DFT results

Crystal	Case	Method	Remark	C_Q(⁹¹Zr) [MHz]
monoclinic ZrO2	(C_O–Ti_Zr) defect complex, charge +1, spin 1/2, on the O site with 3 Zr at a mean 2.09 Å, about C1 symmetry, nucleus: Zr with 6 O at 2.04 to 2.28 Å and 1 C at 2.39 Å, 2.39 Å from the atom with the most spin	DD-PBE0 on HSE06 geometries	not checked against measurements; this charge is never the stable one; the sign means little, as η is near 1	-25.1